rhombohedral Al6C3N2 in R-3m, Re_Al (next to 1 N), 1 in 24 by r2SCAN+D3(BJ) (remark: doubtful) → total spin moment per cell 0.492 μ_B
orthorhombic Ti3Rh in Cmcm by GGA-PBEsol → minimum optical phonon frequency ω_min at the Γ point (imaginary modes negative) 136.3 cm-1
monoclinic InSnI3 in C2/m, (110) surface plane, 8.6 Å film by HISS+SOC → calculated Eg (direct) 2.808 eV
tetragonal Ca3Pt4Ga4 in I-42m, V_Ca^0 (site 2 of 2), 33-atom cell by vdW-DF3-opt2 → electronic DOS in a window of about ±0.4 eV centered on the Fermi energy 0.403 states/eV per atom
Ge3SSeTe in Cm by GGA-PBEsol → calculated maximum bandgap in the neighbourhood of the Fermi energy 0.242 eV, calculated energy gap between occupied and unoccupied states 0.242 eV
tetragonal KNa2VO4 in I-42m, Ba_Na, 1 in 8 by SOGGA → total spin moment per cell 1 μ_B, maximum local spin moment 0.219 μ_B
tetragonal Mn2Pt9Sn in P4/mmm, vanadium incorporated on the Mn sublattice, 1 in 4 by r²SCAN → lattice parameter a 3.948 angstrom, cell parameter along the c axis 11.84 angstrom, mean dopant-site bond length (CN = 12) 2.752 angstrom, change in cell volume per atom -0.276 %
RhPCl2 in P3m1, sheet, 2 layers by PET-OMat-S+D3(BJ) (machine-learned potential) → energy of cleavage 0.22 J m⁻²
tetragonal Pd14SnSb in P4/mmm, Sn_Pd^0 (site 4 of 5), 32-atom cell by DFT-LDA → electronic DOS in a window of about ±0.4 eV centered on the Fermi energy 0.848 states/eV per atom
trigonal Au6GeBi2 in P-3m1, (0001) surface plane, 11.6 Å film by GGA-PBEsol → calculated VBM–CBM gap 0.00 eV
monoclinic Zr5Ni2 in C2/c, (100) surface plane, 7.6 Å film by WC → calculated VBM–CBM gap 0.00 eV
chalcopyrite zinc tin phosphide, Ni_Zn, 1 in 8 by MACE-MPA-0 (machine-learned potential) → ΔE_sub 0.29 eV
monoclinic Pd3InSn in C2/m, (100) surface plane, 9.7 Å film by GGA-PBEsol → surface energy σ 1.05 J m⁻²
α-SnO in P4/nmm, sheet, 2 layers by r2SCAN+D3(BJ) → ionization potential (IP) 4.69 eV; vs experiment: SnO (P4/nmm): ionisation energy = 4.65 eV (film, p-type, measured in air, photoelectron spectroscopy in air)
hexagonal Nb2CuC in P6_3/mmc by N12 → electronic DOS in a window of about ±0.2 eV centered on the Fermi energy 0.748 states/eV per atom
orthorhombic Ca2MgO3 in Immm, (100) surface plane, 9.7 Å film by rigid-ion Morse (force field) → surface energy σ 1.50 J m⁻²
Pd2AuCu2 in C2/m, (001) surface, 4.3 Å film by WC → workfunction 4.68 eV
monoclinic Rb2CoI4 in P2_1/m, V_I^0 (site 1 of 3), 28-atom cell by HSE (remark: doubtful) → calculated maximum bandgap in the neighbourhood of the Fermi energy 1.447 eV
Fe5Al3B2 in P4/mbm by r²SCAN (remark: doubtful) → elastic stiffness coefficient c44 127.9 GPa, maximum local spin moment 1.742 μ_B
Co3PtNi2 in I41/amd, (001) surface, 15.8 Å film by r²SCAN → surface energy σ 2.56 J m⁻²
zircon-type ScAsO4 in I41/amd, (110) surface, 9.5 Å film by HSE → conduction band minimum below the vacuum level 3.74 eV
trigonal Zr2TaC2N in P3m1, (11-20) surface plane, 8.1 Å film by MS-PBEl (remark: doubtful: it includes the strain energy of another functional's geometry) → surface energy σ 2.87 J m⁻²
monoclinic Y2ZnSn in P2_1/m, (010) surface plane, 6.3 Å film by BEEF-vdW → electronic DOS in a window of about ±0.2 eV centered on the Fermi energy 0.988 states/eV per atom
monoclinic Ta2Mo3S10 in Cm by rev-vdW-DF2 → electronic DOS in a window of about ±0.4 eV centered on the Fermi energy 0.356 states/eV per atom
orthorhombic CoPd in Pmma by GGA-PBEsol → density ρ 10.83 g/cm3, average nearest-neighbour interatomic distance 2.560 angstrom, mean separation ⟨d⟩ between cobalt and its 12 closest neighbors 2.610 angstrom, mean separation ⟨d⟩ between palladium and its 12 closest neighbors 2.625 angstrom
Ga2Al4AsSb5 in Pmm2, Ge substituting for Ga, 1 in 8 by HSE (remark: doubtful: it includes the strain energy of another functional's geometry) → ΔE_sub 1.54 eV
Zr4Pt2Pd2AlGa3 in Imm2 by r²SCAN → density ρ 9.709 g/cm3, average nearest-neighbour interatomic distance 2.698 angstrom, lattice parameter a 4.476 angstrom, b-axis lattice constant 11.86 angstrom, cell parameter along the c axis 7.757 angstrom, mean separation ⟨d⟩ between gallium and its 11 closest neighbors 2.871 angstrom
tetragonal SrCuGe in P4/nmm, Ge_i^0, 24-atom cell by r²SCAN → largest displacement of a host atom 1.248 angstrom
monoclinic Ti3Co3Pt2Al2 in C2/m by r²SCAN → volume per atom 13.8 Å3/atom
ilmenite-type ZnSnO3 in R-3, Sc substituting for Sn, 25% Sc by r²SCAN → lattice parameter a 5.286 angstrom, cell parameter along the c axis 14.02 angstrom, mean dopant-site bond length (CN = 6) 2.118 angstrom, change in cell volume per atom -0.796 %
Ti3FeRu5Si3 in Imm2 by r²SCAN → bulk modulus 262 GPa
Ca2SF2, (11-20) surface slab, about 10 Å thick (on the ordered crystal's own axes) by WC → ionization potential (IP) 4.63 eV